{"formula": "C₅Hf₄V", "sg": "R-3m", "case": "neutral carbon vacancy (Vac_{C}) (site 2 of 3), 30 atoms/cell", "xc": "r2SCAN+SOC", "average DOS within approximately ±0.4 eV of the Fermi level [states/eV per atom]": 0.204}